When the (110) facet of tetragonal cobalt gallium germanide (Co₄Ga₃Ge) (P4/mmm, tetragonal) (6.0 Å slab) is calculated with HSE12, the calculated band gap is 0.00 eV.